Relaxed structures from a DFT study of Mg on Ga's site at the P core of the Lomer edge dislocation in GaP (F-43m)

They can include metastable forms and reference structures, such as a clean host or a free molecule. Learned potentials proposed many of the starting structures, and made any amorphous part.

The defect in the dipole's cell (Ga279MgP280, charge +1), relaxed in r2SCAN:
560
Lattice="19.1433 -19.3605 -1.9294 19.1434 19.3605 1.9258 0 0 15.4207" pbc="T T T"
Ga 19.172 -17.297 -0.005
P 21.19 -15.918 -0.006
P 17.392 -15.833 0.007
Ga 19.667 -11.767 -0.005
Ga 23.502 -11.813 -0.005
Ga 15.914 -11.671 -0.005
Ga 12.148 -11.507 -0.005
P 25.497 -10.468 -0.004
P 21.604 -10.39 -0.005
P 14.079 -10.257 -0.006
P 17.824 -10.334 -0.006
P 10.207 -10.25 -0.002
Ga 8.28 -6.417 0.001
Ga 12.126 -6.416 -0.005
Ga 15.886 -6.307 -0.008
Ga 19.611 -6.226 -0.005
Ga 23.468 -6.211 -0.004
Ga 27.395 -6.132 -0.004
Ga 31.314 -6.135 -0.003
P 10.204 -5.171 -0.001
P 6.449 -5.023 0.003
P 13.959 -5.022 -0.006
P 17.672 -4.842 -0.004
P 21.482 -4.83 -0.004
P 25.368 -4.775 -0.004
P 33.329 -4.778 -0.003
P 29.351 -4.668 -0.004
Ga 8.989 -1.204 0.001
Ga 11.418 -1.206 -0.002
Ga 5.317 -0.794 0
Ga 15.101 -0.795 -0.002
Ga 1.473 -0.713 -0.002
Ga 18.959 -0.717 -0.002
Ga 22.845 -0.67 -0.002
Ga 26.815 -0.567 -0.003
Mg 32.016 -0.613 -0.003
Ga 35.877 -0.638 -0.005
P 18.772 -18.645 1.919
Ga 21.401 -14.554 1.923
Ga 17.597 -14.492 1.932
P 23.412 -13.211 1.922
P 19.553 -13.128 1.926
P 15.833 -12.992 1.923
Ga 10.206 -8.962 1.925
Ga 14.077 -8.967 1.921
Ga 17.835 -8.996 1.921
Ga 21.613 -9.001 1.922
Ga 25.493 -9.034 1.923
P 8.268 -7.704 1.929
P 12.144 -7.703 1.923
P 15.952 -7.62 1.921
P 19.701 -7.593 1.923
P 23.541 -7.617 1.923
P 27.419 -7.577 1.924
Ga 10.198 -3.897 1.926
Ga 6.555 -3.715 1.932
Ga 13.849 -3.713 1.92
Ga 17.483 -3.487 1.923
Ga 21.304 -3.455 1.924
Ga 25.248 -3.371 1.923
P 8.447 -2.442 1.927
P 11.956 -2.445 1.929
P 4.899 -2.13 1.926
P 15.51 -2.132 1.926
P 19.297 -2.066 1.925
P 23.157 -2.035 1.924
P 35.525 -2.031 1.914
P 27.172 -1.934 1.923
Ga 7.864 1.822 1.925
Ga 12.547 1.818 1.928
Ga 3.888 2.011 1.925
Ga 16.529 2.006 1.928
Ga 20.393 2.056 1.927
Ga 24.18 2.118 1.924
Ga 34.571 2.154 1.917
Ga 27.69 2.598 1.932
Ga 30.989 2.564 1.883
P 10.208 2.97 1.927
P 5.996 3.319 1.923
P 14.421 3.312 1.93
P 18.375 3.434 1.929
P 22.195 3.493 1.928
P 25.746 3.789 1.932
P 32.939 3.768 1.921
P 29.353 4.133 1.933
Ga 8.272 7.406 1.926
Ga 12.143 7.405 1.927
Ga 16.056 7.543 1.929
Ga 19.894 7.583 1.929
Ga 23.641 7.692 1.929
Ga 27.409 7.856 1.925
P 10.207 8.868 1.926
P 14.062 8.89 1.927
P 17.958 8.96 1.929
P 21.731 9.026 1.93
P 25.477 9.104 1.928
Ga 16.085 13.149 1.927
Ga 19.94 13.137 1.928
Ga 23.665 13.053 1.93
P 18.069 14.531 1.926
P 21.88 14.518 1.927
Ga 33.425 -3.395 1.95
Ga 29.385 -3.258 1.955
P 31.497 -2.007 1.997
Ga 19.156 -17.304 3.848
P 17.357 -15.864 3.848
P 21.177 -15.923 3.848
Ga 23.5 -11.814 3.85
Ga 15.912 -11.671 3.849
P 17.823 -10.334 3.849
Ga 12.126 -6.415 3.85
Ga 15.886 -6.306 3.847
Ga 19.61 -6.226 3.85
P 13.959 -5.021 3.85
Ga 35.841 -0.671 3.84
Ga 26.8 -0.58 3.844
P 34.029 0.794 3.834
P 28.233 1.301 3.848
P 30.475 1.295 3.84
Ga 33.037 5.088 3.842
P 20.254 17.296 3.849
Ga 19.667 -11.767 3.853
Ga 12.148 -11.503 3.853
P 25.495 -10.469 3.851
P 21.603 -10.39 3.851
P 14.079 -10.254 3.851
P 10.207 -10.247 3.854
Ga 8.28 -6.416 3.856
Ga 23.465 -6.211 3.85
Ga 27.381 -6.149 3.861
Ga 31.317 -6.147 3.859
P 10.204 -5.17 3.854
P 6.449 -5.022 3.858
P 17.671 -4.841 3.851
P 21.481 -4.83 3.851
P 25.365 -4.776 3.85
P 33.347 -4.805 3.867
P 29.336 -4.698 3.868
Ga 8.986 -1.203 3.856
Ga 11.415 -1.204 3.854
Ga 5.306 -0.793 3.854
Ga 15.102 -0.796 3.853
Ga 1.447 -0.715 3.851
Ga 18.96 -0.718 3.853
Ga 22.847 -0.673 3.851
Ga 31.881 -0.617 3.853
P 7.416 0.499 3.851
P 12.994 0.494 3.857
P 3.506 0.664 3.85
P 16.905 0.66 3.855
P 20.78 0.712 3.854
P 24.666 0.787 3.852
Ga 10.207 4.442 3.854
Ga 6.157 4.706 3.852
Ga 14.256 4.701 3.857
Ga 18.158 4.8 3.856
Ga 21.974 4.85 3.856
Ga 25.654 5.102 3.859
Ga 29.35 5.374 3.855
P 8.25 5.957 3.853
P 12.165 5.955 3.855
P 16.147 6.143 3.857
P 20.014 6.216 3.857
P 23.716 6.374 3.859
P 27.415 6.582 3.856
P 31.284 6.581 3.853
Ga 10.208 10.316 3.855
Ga 14.066 10.324 3.855
Ga 17.945 10.352 3.856
Ga 21.718 10.365 3.857
Ga 25.476 10.394 3.856
P 16.019 11.736 3.854
P 23.601 11.739 3.857
P 12.137 11.781 3.855
P 19.853 11.766 3.855
Ga 18.237 15.912 3.851
Ga 22.067 15.875 3.855
P 18.771 -18.647 5.778
Ga 21.394 -14.558 5.776
Ga 17.58 -14.511 5.777
P 23.406 -13.214 5.775
P 19.542 -13.139 5.776
P 15.834 -12.991 5.777
Ga 10.206 -8.959 5.781
Ga 14.078 -8.964 5.777
Ga 17.834 -8.996 5.776
Ga 21.613 -9 5.777
Ga 25.489 -9.04 5.781
P 8.267 -7.702 5.784
P 12.144 -7.701 5.778
P 15.953 -7.618 5.776
P 19.7 -7.593 5.777
P 23.541 -7.617 5.778
P 27.415 -7.587 5.784
Ga 10.198 -3.896 5.781
Ga 6.555 -3.714 5.787
Ga 13.848 -3.712 5.776
Ga 17.482 -3.487 5.778
Ga 21.303 -3.456 5.779
Ga 25.24 -3.378 5.778
Ga 33.463 -3.386 5.779
Ga 29.358 -3.244 5.781
P 8.447 -2.442 5.782
P 11.955 -2.444 5.784
P 4.898 -2.13 5.781
P 15.51 -2.131 5.781
P 19.297 -2.066 5.781
P 23.157 -2.035 5.78
P 35.539 -2.034 5.775
P 27.162 -1.931 5.778
P 31.541 -1.937 5.798
Ga 7.858 1.821 5.78
Ga 12.547 1.817 5.783
Ga 3.878 2.009 5.779
Ga 16.531 2.005 5.782
Ga 20.396 2.054 5.782
Ga 24.183 2.115 5.78
Ga 34.516 2.111 5.765
Ga 27.704 2.574 5.777
Ga 31 2.569 5.768
P 10.206 2.968 5.781
P 5.989 3.317 5.777
P 14.421 3.311 5.785
P 18.377 3.433 5.784
P 22.198 3.491 5.782
P 25.76 3.775 5.781
P 32.941 3.775 5.775
P 29.353 4.124 5.779
Ga 8.271 7.405 5.781
Ga 12.143 7.404 5.782
Ga 16.057 7.541 5.784
Ga 19.895 7.582 5.784
Ga 23.64 7.694 5.786
Ga 27.408 7.859 5.783
P 10.207 8.866 5.781
P 14.063 8.888 5.782
P 17.958 8.959 5.784
P 21.73 9.027 5.786
P 25.476 9.106 5.785
Ga 16.099 13.131 5.79
Ga 19.942 13.136 5.782
Ga 23.666 13.054 5.785
P 18.072 14.53 5.779
P 21.882 14.519 5.782
Ga 19.156 -17.304 7.708
P 17.357 -15.864 7.706
P 21.177 -15.923 7.704
Ga 19.666 -11.768 7.699
Ga 23.497 -11.817 7.703
Ga 15.911 -11.671 7.705
Ga 12.148 -11.503 7.705
P 25.492 -10.475 7.705
P 21.602 -10.39 7.702
P 14.079 -10.254 7.703
P 17.822 -10.334 7.703
P 10.207 -10.248 7.707
Ga 8.28 -6.416 7.712
Ga 12.126 -6.415 7.706
Ga 15.886 -6.306 7.704
Ga 19.61 -6.226 7.705
Ga 23.465 -6.213 7.706
Ga 27.384 -6.143 7.707
Ga 31.319 -6.144 7.707
P 10.204 -5.17 7.71
P 6.449 -5.022 7.714
P 13.959 -5.021 7.705
P 17.672 -4.841 7.706
P 21.481 -4.83 7.707
P 25.365 -4.776 7.707
P 33.339 -4.786 7.707
P 29.349 -4.676 7.707
Ga 8.986 -1.203 7.712
Ga 11.415 -1.204 7.709
Ga 5.304 -0.794 7.71
Ga 15.102 -0.795 7.708
Ga 1.447 -0.716 7.709
Ga 18.96 -0.718 7.708
Ga 22.847 -0.674 7.708
Ga 35.849 -0.675 7.705
Ga 26.797 -0.582 7.707
Ga 31.909 -0.584 7.706
P 7.415 0.499 7.707
P 12.994 0.495 7.712
P 3.504 0.663 7.707
P 16.905 0.66 7.711
P 20.781 0.711 7.71
P 24.667 0.786 7.709
P 34.034 0.79 7.704
P 28.234 1.297 7.707
P 30.474 1.299 7.707
Ga 10.206 4.44 7.709
Ga 6.153 4.703 7.706
Ga 14.257 4.699 7.711
Ga 18.16 4.799 7.711
Ga 21.977 4.848 7.71
Ga 25.661 5.093 7.709
Ga 33.041 5.09 7.704
Ga 29.353 5.366 7.706
P 8.248 5.954 7.707
P 12.165 5.952 7.709
P 16.149 6.141 7.712
P 20.016 6.214 7.711
P 23.722 6.368 7.71
P 27.42 6.577 7.708
P 31.284 6.577 7.705
Ga 10.207 10.31 7.711
Ga 14.068 10.318 7.712
Ga 17.95 10.346 7.714
Ga 21.718 10.366 7.712
Ga 25.475 10.397 7.711
P 16.024 11.726 7.715
P 23.601 11.74 7.712
P 12.138 11.773 7.713
P 19.853 11.766 7.71
Ga 18.249 15.905 7.707
Ga 22.068 15.875 7.709
P 20.254 17.296 7.706
P 18.772 -18.645 9.637
Ga 21.4 -14.555 9.631
Ga 17.597 -14.492 9.622
P 23.411 -13.212 9.631
P 19.553 -13.128 9.625
P 15.833 -12.992 9.632
Ga 10.206 -8.962 9.636
Ga 14.077 -8.967 9.632
Ga 17.835 -8.996 9.63
Ga 21.612 -9.002 9.631
Ga 25.488 -9.041 9.63
P 8.268 -7.704 9.639
P 12.144 -7.703 9.633
P 15.952 -7.621 9.631
P 19.7 -7.593 9.632
P 23.54 -7.618 9.633
P 27.415 -7.587 9.629
Ga 10.198 -3.896 9.637
Ga 6.555 -3.714 9.643
Ga 13.848 -3.712 9.631
Ga 17.483 -3.487 9.634
Ga 21.303 -3.456 9.635
Ga 25.24 -3.378 9.636
Ga 33.463 -3.386 9.634
Ga 29.358 -3.244 9.633
P 8.447 -2.442 9.638
P 11.955 -2.444 9.639
P 4.898 -2.13 9.637
P 15.51 -2.131 9.636
P 19.297 -2.066 9.636
P 23.156 -2.035 9.636
P 35.539 -2.034 9.636
P 27.162 -1.931 9.637
P 31.541 -1.936 9.615
Ga 7.858 1.821 9.635
Ga 12.547 1.817 9.639
Ga 3.877 2.009 9.635
Ga 16.531 2.005 9.638
Ga 20.396 2.055 9.638
Ga 24.183 2.116 9.638
Ga 34.516 2.111 9.644
Ga 27.705 2.574 9.637
Ga 31.001 2.57 9.644
P 10.206 2.968 9.637
P 5.988 3.317 9.633
P 14.421 3.311 9.64
P 18.377 3.433 9.639
P 22.198 3.491 9.638
P 25.761 3.775 9.636
P 32.941 3.775 9.634
P 29.353 4.124 9.634
Ga 8.27 7.401 9.635
Ga 12.143 7.4 9.637
Ga 16.059 7.538 9.639
Ga 19.898 7.579 9.639
Ga 23.641 7.693 9.636
Ga 27.409 7.859 9.633
P 10.206 8.861 9.636
P 14.063 8.883 9.638
P 17.962 8.953 9.639
P 21.731 9.026 9.638
P 25.476 9.105 9.636
Ga 16.096 13.138 9.637
Ga 19.943 13.135 9.638
Ga 23.665 13.054 9.641
P 18.073 14.53 9.636
P 21.881 14.519 9.637
P 17.392 -15.833 11.547
P 33.347 -4.805 11.547
P 29.336 -4.698 11.546
Ga 19.172 -17.297 11.561
P 21.19 -15.918 11.558
Ga 19.667 -11.768 11.557
Ga 23.501 -11.814 11.559
Ga 15.914 -11.671 11.559
Ga 12.148 -11.507 11.563
P 25.496 -10.469 11.561
P 21.603 -10.39 11.559
P 14.079 -10.257 11.56
P 17.824 -10.334 11.558
P 10.207 -10.25 11.563
Ga 8.28 -6.417 11.567
Ga 12.126 -6.416 11.561
Ga 15.886 -6.307 11.558
Ga 19.61 -6.226 11.56
Ga 23.465 -6.212 11.561
Ga 27.381 -6.15 11.552
Ga 31.316 -6.147 11.555
P 10.204 -5.171 11.564
P 6.449 -5.023 11.568
P 13.959 -5.022 11.56
P 17.671 -4.842 11.561
P 21.48 -4.83 11.562
P 25.365 -4.777 11.563
Ga 8.986 -1.203 11.566
Ga 11.415 -1.204 11.564
Ga 5.306 -0.793 11.566
Ga 15.102 -0.795 11.564
Ga 1.447 -0.715 11.567
Ga 18.96 -0.718 11.564
Ga 22.847 -0.673 11.565
Ga 35.841 -0.671 11.571
Ga 26.8 -0.58 11.57
Ga 31.881 -0.616 11.56
P 7.416 0.499 11.562
P 12.994 0.494 11.568
P 3.506 0.664 11.563
P 16.905 0.661 11.566
P 20.78 0.712 11.565
P 24.666 0.787 11.566
P 34.028 0.794 11.575
P 28.234 1.3 11.566
P 30.475 1.296 11.573
Ga 10.207 4.441 11.564
Ga 6.156 4.705 11.561
Ga 14.257 4.7 11.567
Ga 18.159 4.799 11.567
Ga 21.975 4.849 11.566
Ga 25.654 5.101 11.558
Ga 33.037 5.088 11.567
Ga 29.35 5.374 11.558
P 8.25 5.955 11.563
P 12.165 5.953 11.566
P 16.148 6.141 11.568
P 20.015 6.215 11.568
P 23.716 6.374 11.562
P 27.415 6.582 11.559
P 31.284 6.581 11.558
Ga 10.207 10.309 11.562
Ga 14.068 10.318 11.563
Ga 17.951 10.346 11.564
Ga 21.719 10.364 11.567
Ga 25.477 10.394 11.566
P 16.024 11.726 11.56
P 23.602 11.739 11.567
P 12.138 11.773 11.561
P 19.854 11.765 11.566
Ga 18.248 15.905 11.566
Ga 22.068 15.875 11.566
P 20.254 17.296 11.564
P 31.497 -2.006 13.416
P 18.812 -18.641 13.488
Ga 21.403 -14.553 13.487
Ga 17.596 -14.494 13.487
P 23.413 -13.21 13.487
P 19.554 -13.129 13.486
P 15.836 -12.991 13.488
Ga 10.205 -8.963 13.491
Ga 14.078 -8.968 13.487
Ga 17.835 -8.997 13.486
Ga 21.613 -9.001 13.487
Ga 25.493 -9.034 13.489
P 8.268 -7.704 13.494
P 12.144 -7.704 13.489
P 15.952 -7.621 13.486
P 19.701 -7.594 13.488
P 23.541 -7.617 13.489
P 27.419 -7.577 13.49
Ga 10.198 -3.897 13.492
Ga 6.555 -3.715 13.497
Ga 13.849 -3.713 13.486
Ga 17.483 -3.487 13.489
Ga 21.304 -3.455 13.49
Ga 25.247 -3.371 13.491
Ga 33.425 -3.395 13.464
Ga 29.386 -3.258 13.458
P 8.447 -2.442 13.493
P 11.956 -2.445 13.493
P 4.899 -2.13 13.493
P 15.51 -2.132 13.492
P 19.297 -2.067 13.491
P 23.157 -2.034 13.492
P 35.525 -2.031 13.497
P 27.172 -1.934 13.491
Ga 7.864 1.822 13.49
Ga 12.547 1.817 13.494
Ga 3.888 2.011 13.489
Ga 16.529 2.006 13.493
Ga 20.393 2.056 13.493
Ga 24.18 2.118 13.494
Ga 34.571 2.154 13.491
Ga 27.691 2.598 13.482
Ga 30.989 2.565 13.531
P 10.208 2.969 13.492
P 5.996 3.318 13.488
P 14.421 3.312 13.496
P 18.375 3.434 13.495
P 22.195 3.493 13.494
P 25.747 3.789 13.484
P 32.939 3.768 13.489
P 29.353 4.133 13.48
Ga 8.272 7.405 13.491
Ga 12.144 7.404 13.492
Ga 16.057 7.542 13.495
Ga 19.894 7.583 13.495
Ga 23.641 7.692 13.493
Ga 27.409 7.856 13.491
P 10.207 8.866 13.492
P 14.063 8.888 13.493
P 17.958 8.96 13.495
P 21.731 9.026 13.495
P 25.477 9.104 13.493
Ga 16.1 13.131 13.484
Ga 19.943 13.136 13.494
Ga 23.666 13.053 13.496
P 18.072 14.53 13.493
P 21.882 14.518 13.492
P 7.423 0.5 15.417
P 12.994 0.494 15.423
P 3.523 0.666 15.417
P 16.904 0.661 15.421
P 20.778 0.712 15.42
P 24.663 0.788 15.419
P 34.146 0.886 15.415
P 28.196 1.345 15.417
P 30.408 1.279 15.417
Ga 10.208 4.442 15.42
Ga 6.158 4.706 15.417
Ga 14.256 4.701 15.422
Ga 18.158 4.801 15.422
Ga 21.974 4.85 15.421
Ga 25.656 5.099 15.419
Ga 33.044 5.086 15.415
Ga 29.35 5.363 15.417
P 8.251 5.957 15.419
P 12.165 5.955 15.421
P 16.147 6.143 15.423
P 20.014 6.216 15.423
P 23.718 6.372 15.421
P 27.418 6.578 15.418
P 31.284 6.574 15.416
Ga 10.208 10.316 15.418
Ga 14.066 10.324 15.42
Ga 17.945 10.352 15.423
Ga 21.718 10.364 15.423
Ga 25.476 10.394 15.421
P 16.019 11.736 15.421
P 23.601 11.738 15.423
P 12.137 11.781 15.419
P 19.853 11.766 15.422
Ga 18.237 15.912 15.421
Ga 22.067 15.875 15.42
P 20.254 17.296 15.42
